According to hybrid DFT (HSE06), Y2BiSbO8 in Cmmm has an E_form of -2.18 eV/atom.

At the PET-MAD-S 1.6 (machine-learned potential) level, Si substituting for Ge in BaMg2Zn2Ge2 in R-3m (1 in 8) shows a substitution energy of 0.41 eV.